amorphous In-Ga oxide (In:Ga = 1:2), O atom (neighbours Ga at 2.02 Å (which has 5 O), In at 2.07 Å (5 O), In at 2.11 Å (5 O), Ga at 2.20 Å (5 O); 2.73 Å from the defect) at an O vacancy (charge 0; the missing O was bonded to 2 In and 2 Ga; nearest metals Ga at 1.5 Å, In at 1.9 Å, In at 2.3 Å, Ga at 2.5 Å and Ga at 3.4 Å), 1 eV broadening, energy scale calibrated to ZnO's measured peak by r²SCAN with a full core hole (remark: such values missed their lab check; a learned potential made the glass) => photon energy at which the O K-edge absorption cross section first reaches 0.25 Mb 531.45 eV, centroid energy of the O K-edge absorption spectrum between 528 and 548 eV 538.97 eV, energy of the 1st of 4 peaks in the oxygen K-edge X-ray absorption spectrum 532.8 eV, E_peak (O K-edge XAS, 2nd of 4 peaks) 534.7 eV, position of the 3rd of 4 oxygen K-edge X-ray absorption peaks 541.0 eV, oxygen K-edge absorption peak energy (4th of 4 peaks) 544.5 eV
hexagonal La2O3 (P-3m1), Zr on La's site, charge 0, spin 1/2, about Cs symmetry, nucleus: La with 7 O at 2.36 to 2.69 Å, 4.02 Å from the atom with the most spin, mean of 2 alike by PBEsol on HSE06 geometries (remark: hardly checked against measurements for such a metal; this charge is never the stable one; the isotropic part lacks core polarization) => ¹³⁹La isotropic hyperfine coupling constant 12.8 MHz, b(¹³⁹La) (A∥ = a_iso + 2b) 0.58 MHz
non-crystalline WO3, reaction W-O + HCl → W-Cl + H-O of one molecule with one W-O bond, one bond chosen for product stability, 1.76 Å long, coordination 5 O at the attacked W and 2 W at the leaving O, angle at that O 126° by rev-vdW-DF2 on r²SCAN+rVV10 geometries (remark: the same calculation in r2SCAN+rVV10 missed its lab check on reaction energies; a learned potential made the glass; its cells are open ones, with large voids; the search is unsure in glasses with a metal; the molecule splits at another bond first) => ΔE_rxn (vs. free molecule + empty glass, negative = favourable) -1.15 eV
MoCl4* → MoCl3* + Cl* on Mo(321) precovered with 5.4 Al/nm², lateral cell area: 1.11 nm² by harmonic transition-state theory on RPBE//rev-vdW-DF2 (remark: may be too fast, as any rise to the separated fragments isn't counted) => log₁₀ of the surface reaction probability per collision from the gas phase at 300 °C 0.0
Ge on Si's site near the interface of SiO2 on Si(001) (model 3), 1.6 Å into the amorphous SiO2 from interface 2, at a site bonded to 4 O, Fermi level at the VBM of Si, against Ge and Si by HSE06 hybrid DFT (remark: one site in one model; not checked against measurements) => formation energy for a defect charge of 0 3.72 eV
o-HfO2 (Pca21, orthorhombic), Sc(Hf)–Al(Hf) complex, charge -1, spin 1/2, about C1 symmetry, nucleus: Hf with 7 O at 2.05 to 2.25 Å, 3.61 Å from the atom with the most spin by PBEsol on HSE06 geometries (remark: this charge is never the stable one; the electron may be partly the host's own) => site spin magnetisation (Voronoi-cell integration) 0.000 electrons
β-Ga2O3, C(O)–Be(Ga) complex, charge +1, on the O site with 3 Ga at 1.84 to 1.94 Å and the Ga site with 4 O at 1.84 to 1.87 Å, atom: C with 1 O at 1.28 Å, 1 Be at 1.68 Å and 1 Ga at 2.04 Å, part of the defect by r²SCAN ΔSCF (remark: such values missed their lab check) => initial-state C 1s binding-energy shift with respect to the C interstitial with charge +4 -5.91 eV
Mo(CH3C(CH2)(CH3)N)((CH3)3CN) adsorbed on Si-terminated Mo5Si3(110) by rev-vdW-DF2 => maximum Mo-N bond length within the adsorbate 2.12 Å, maximum C-N bond length within the adsorbate 1.50 Å
O vacancy with added H and F near the interface of Si4O5N2 on Si(001), in the amorphous Si4O5N2, 0.3 Å away from interface 1 by r2SCAN meta-GGA (remark: one site in one model; its depth differs with its charge; not checked against measurements) => reaction energy for passivation exchanging atoms with gas-phase H2 and F2, Fermi level at mid-gap of Si, exothermic negative -4.78 eV, passivation reaction energy (negative if exothermic) from HF (Fermi level at mid-gap of Si) -1.97 eV
amorphous In-Zn oxide (In:Zn = 1:2), Zn atom (bonded to 4 O at 1.93 to 2.05 Å), defect-free, quenched sample 4 by HSE06 on r²SCAN geometries (remark: such values missed their lab check; a learned potential made the glass) => ⁶⁷Zn NMR quadrupolar coupling parameter C_Q -21.2 MHz
SiOₓ glass (x = 1.5, simulated as Si44O66), one N2 molecule, at one cell's bottleneck, in a ring of 7 Si and 7 O atoms, centred 2.27 Å from the nearest atom of the undisturbed glass, closest contact N to O 2.54 Å by r²SCAN+rVV10 (remark: not checked against measurements; the glass is a bond-switching model; a lower site may be missing; the top is approximate, as no saddle converged) => energy barrier for diffusion along the easiest path through the glass (highest point minus lowest-energy site) 1.24 eV
extra Sn atom in amorphous SiO2 with one OH group per six Si, in charge state 0, mean value across supercells by r2SCAN meta-GGA (remark: the glass is a bond-switching model) => QTAIM charge of Sn at the transition state of migration 1.25 e, net spin moment at the migration saddle point 0.0 μB, minimum Sn–neighbour separation at the saddle point of the migration path 1.76 Å, distortion energy of the amorphous matrix at the saddle point for migration 6.95 eV
the aqueous equilibrium [Ca(NO3)(H2O)6]⁺ ⇌ [Ca(NO3)(OH)(H2O)4] + H2O + H⁺, ligand, in any protonation state: nitrate by r²SCAN-D4/SMD//B3LYP-D4 with 12 explicit outer waters (remark: the same calculation in ωB97M-V/SMD missed its lab check; the method's mean absolute error on like measurements is 2.6 log units; a species may have a lower form) => pK_a at 25 °C 10.7
amorphous mixed oxide of indium, gallium and zinc in the atomic proportions 1:1:4, Zn atom (neighbours O at 1.93, 1.96 and 2.01 Å; H at 1.75 Å; nearest metal Ga at 2.94 Å; 1.75 Å from the defect) at an O vacancy holding one H (charge 0; as H on metal; the missing O was bonded to 1 Ga and 2 Zn; nearest metals Ga at 1.9 Å, Zn at 2.0 Å, Zn at 2.3 Å, In at 2.8 Å and Zn at 3.5 Å) by LAK on r²SCAN geometries (remark: not checked against measurements; a learned potential made the glass; it may ionize in a larger cell; the isotropic part lacks core polarization; this form is never the stable one in HSE06) => ⁶⁷Zn isotropic hyperfine parameter A_iso 9.3 MHz, ⁶⁷Zn HFC tensor principal value of least magnitude 8.3 MHz, intermediate-magnitude principal component of the zinc-67 hyperfine interaction 8.8 MHz, largest-magnitude principal value of the ⁶⁷Zn hyperfine tensor 10.8 MHz
BN (F-43m), Mg on B's site next to interstitial H, charge -2, Cs symmetry, local vibrational mode: the 2nd highest of 3, a bend or wag of H across its bond to B by r2SCAN meta-GGA => H→D isotope shift of the defect's harmonic vibrational frequency -590.6 cm^-1, harmonic H/D frequency ratio with the defect's H replaced by D 1.380
COOH adsorbed on Ru(0001) precovered with 1.9 (MeCp) per nm², 1.59 nm² cell by rev-vdW-DF2 => smallest bond length between O of the adsorbate and Ru of the surface 2.22 Å, smallest bond length between C of the adsorbate and Ru of the surface 2.01 Å, maximum O-C bond length within the adsorbate 1.35 Å, oxygen–hydrogen bond length in the adsorbate 0.98 Å
amorphous In-Ga-Zn oxide (In:Ga:Zn = 2:3:1), O atom (bonded to 2 In and 2 Ga; 3.27 Å from the defect) at an O vacancy (charge +2; the missing O was bonded to 1 In and 2 Ga; nearest metals Ga at 2.3 Å, Ga at 2.4 Å, In at 2.6 Å, Zn at 2.8 Å and Ga at 3.1 Å) by r2SCAN meta-GGA (remark: such values missed their lab check; a learned potential made the glass; includes a lasting rearrangement of the glass) => ¹⁷O quadrupole coupling constant (C_Q) 3.75 MHz, quadrupolar asymmetry parameter ηQ 0.72
clean NiSi(010) (Pnma setting, b the shortest axis), N atom (bonded to 2 C and Zr, and to Si of the surface; one of 2 alike) of intact adsorbed Zr(NEtMe)4, surface coverage 0.44 nm⁻² by PBEsol ΔSCF on r²SCAN+rVV10 geometries (remark: its lab check passed, but had no case like this; the thin slab distorts; the surface is metastable, as it has a lower form; partly dissociated, with a bond stretched by over 18%) => N 1s BE (vs. EF, one-point calibration to experiment) 399.03 eV
the gas-phase dissociative ionization e⁻ + AlMe2(Me-amd) → AlMe2 + Me-amd⁺ (rearranged) + 2 e⁻, Me-amd: N,N'-dimethylacetamidinato by CCSD(T)//ωB97X-D3(BJ) (remark: not checked against measurements) => thermodynamic threshold energy at 0 K 13.44 eV
pristine monoclinic ZrO2(-111), Cl atom (bonded to Si, and to Zr of the surface; one of 3 alike) of intact adsorbed Si2Cl6, surface coverage 0.75 nm⁻² by r²SCAN ΔSCF on r²SCAN+rVV10 geometries (remark: not checked against measurements; at best metastable, as a reacted form is lower) => EB(Cl 2p3/2) − EB(Cl 2p3/2, Cl bonded to Si in Si2Cl6 gas) -1.83 eV, initial-state contribution to the Cl 2p3/2 core-level shift relative to Cl bonded to Si in gas-phase Si2Cl6 -0.46 eV, core-hole screening part of the Cl 2p3/2 CLS relative to Cl bonded to Si in an isolated Si2Cl6 molecule -1.37 eV
zinc-blende Si0.5Ge0.5, point defect Zn(i), an ordered alloy, charge +1, spin 1/2, about Td symmetry, nucleus: Si with 4 Ge at 2.40 Å, 4.63 Å from the atom with the most spin, mean of 12 alike by DD-PBE0 on HSE06 geometries => site spin magnetisation (Voronoi-cell integration) 0.012 electrons
the aqueous cleavage of the Sn-O bond of Sn(OH)3-OSn(OH)2CH3 (a cluster model of a tin-oxo resist) by acid hydrolysis with H3O⁺, 3 further explicit waters, etchant at 1 mol/L, hydrolysis by ωB97M-V/C-PCM//B3LYP-D4 (remark: this method missed its lab check; the metal has fewer neighbors than in many solids, so may react far more easily than its film; the metal may hold too few waters; ωB97M-V's barriers on metals are below measured ones; forms with a further bridge, which can be much lower, were left out) => Gibbs free energy barrier at 25 °C (largest rise from the reactants or any preceding minimum) 39.5 kJ/mol, lg(k/s⁻¹) per bond from Eyring theory at 25 °C and c(etchant) = 1 mol/L 5.9
Q³ α-cristobalite SiO2(101) surface (4.9 SiOH nm⁻²), band of the torsion of OH bonded to Si (one mode per cell) at the reacting site before the step O-Hf(OMe)3* → O-HfH(OMe)2* + H2C=O (earlier: Hf(OMe)4 monomer binds at O-H and loses OMe as MeOH), A_cell = 1.6 nm² by DFT (PBEsol) (remark: not checked against measurements) => IR intensity per cell from the dynamic dipole normal to the surface 0.2 km/mol
interstitial H near the interface of Al2O3 on In-terminated InAs(001), 2.0 Å into the InAs from interface 2, the lower cation-terminated (001) face of InAs against Al2O3, bonded to 1 As at charge +1, bonded to 1 In at charge -1 by HSE06 hybrid DFT (remark: one site in one model; one charge is only metastable; includes a wider rearrangement of the stack; not converged with the cell's size; this method missed its lab check; includes rebonding) => ΔQ between the relaxed geometries of charge states +1 and -1 17.4 amu^½ Å
wz-GaN:Zn,Ti with 16.7% Zn and 16.7% Ti as percentages of all cation sites, uniform switching path through layered-hexagonal, (0001) film, ε_biax = -2%, one quasirandom Ga32Zn8Ti8N48 cell by r²SCAN+rVV10 (remark: this method missed its lab check; real films switch at far lower fields) => intrinsic Ec from the steepest slope of the path (forward) 41.2 MV/cm, intrinsic coercive field from the maximum slope of the switching path, backward 40.5 MV/cm
near-interface O vacancy with added NH, for a-La2O3 on a-SiO2, in the amorphous La2O3, 0.5 Å away from interface 1 by HSE06 hybrid DFT (remark: one site in one model; the passivant doesn't stay bonded at the defect; its depth differs with its charge; this method missed its lab check) => isotropic part of the 14N hyperfine tensor at the atom with the largest spin, charge state +5 24.8 MHz
a bilayer of SnSSe (S-Sn-Se from the bottom) on ZrSe2 in AbC BaC stacking, sites lettered from the bottom, anions in capitals, strained to a common lattice by HSE06 on r²SCAN+rVV10 geometries (remark: not checked against measurements) => vacuum-aligned VBM at Γ (upper-side vacuum) -5.875 eV, share of the VBM partial charge density in layer 1 from the bottom 100 %, share of the VBM partial charge density in layer 2 from the bottom 0.00 %, CBM energy at the M point referenced to the top-surface vacuum level -4.976 eV, CBM weight on layer 1 from the bottom 32 %, CBM weight on layer 2 from the bottom 68 %
zinc-blende GaP (F-43m), Ga on P's site, charge -1, spin 1/2, about Cs symmetry, nucleus: P with 4 Ga at 2.35 to 2.37 Å, 3.97 Å from the atom with the most spin by PBEsol on HSE06 geometries (remark: the isotropic part lacks core polarization; in a test radical the isotropic part was over 25% off the all-electron value) => isotropic component of the phosphorus-31 hyperfine tensor 30.6 MHz, b(³¹P) (A∥ = a + 2b) 10.9 MHz
reactant complex of the gas-phase protolysis WH2Cp2 + CH3C(O)OH → WH2(CH3C(O)O)Cp + CpH, S = 0 by PBE0-D3(BJ)//ωB97X-D3(BJ) (remark: not checked against measurements) => ΔH_298 with respect to the isolated reactants -40.0 kJ/mol
gas-phase silylation Cu(dmap)2 + SiHCl3 → Cu(SiCl3)(dmap) + Hdmap, Hdmap: 1-dimethylamino-2-propanol, dmap: 1-dimethylamino-2-propoxide by ωB97X-D3(BJ) => ΔS_rxn at 298 K and 1 bar 41.5 J/(mol K), ZPE correction to ΔH_rxn 5.4 kJ/mol
ordered Ga0.875Al0.125As (F-43m, cubic), point defect Ir(Ga), alloy with ordered site occupancy, 4a crystallographic site with 4 adjacent arsenic atoms, 2.46 Å away on average by DD-RSH-CAM (remark: a charge may not be stable) => upper limit of the stable charge-state range 2 e, minimum stable charge state -2 e
clean RuO2(110) surface with an adsorbed Ag_3 cluster, most stable structure located, not reacted with the substrate by DFT (PBEsol) (remark: the same calculation in r2SCAN+rVV10 missed its lab check; the slab's magnetism may be an artefact) => cluster binding energy per atom vs. separated adatoms on the surface (positive = bound) 0.65 eV, dissociation energy for loss of one atom as an isolated adatom 0.80 eV, energy per metal atom referenced to the bulk phase of the metal 0.80 eV, Eb = (E_slab + n E_atom − E_cluster/slab)/n 2.29 eV